Calculated properties

DFT-PBE predicts that LaYO3 in P3m1, trigonal has a hole mass (harmonic mean over directions) of 1.108 m_e.